Formula	Space group	System	Theory	Remark	Result
Pca2₁ HfO2 with 6.25% Ba on cation sites, compensated by vacancies on 3.12% of O sites	-	no applied stress, random alloy modelled by one Hf30Ba2O62 SQS, single-domain, axis convention: 1 the longest axis, 3 parallel to P on the fluorite-referenced branch	DFT (LDA)	not checked against measurements	e33 -1.60 C m⁻²; e31 -1.27 C m⁻²; e32 -1.71 C m⁻²; e15 -0.21 C m⁻²; e24 0.50 C m⁻²
Si on Ta's site in amorphous Ta4N	-	mean over sites	PBEsol on r²SCAN geometries	not checked against measurements; a learned potential made the glass; sites were chosen for an easy hop of the host's atom	impurity–vacancy binding energy with a neighboring V_Ta (positive values mean attraction) -0.06 eV; activation barrier for a jump into an adjacent vacant Ta site 0.74 eV; relative activation energy for vacancy hopping vs Ta (barrier difference less binding) 0.16 eV
Al	Fm-3m, cubic	{100}-microfaceted close-packed step (A step) on the (111) surface, stepped (557) face without reconstruction, monolayer steps, 13.9 Å terrace width, 10-coordinate Al atom counting bonds up to 3.41 Å	DFT-PBEsol	-	outward displacement from the bulk position normal to the vicinal surface 0.14 angstrom; mean bond-length relaxation (d − d_bulk)/d_bulk 1.0 %
surface step Ti(C2H5)F3* + H* ⟶ TiF3* + C2H6* on Al3Ti(110) terminated by Al	-	-	RPBE//rev-vdW-DF2	-	activation energy relative to the separately adsorbed reactants 0.51 eV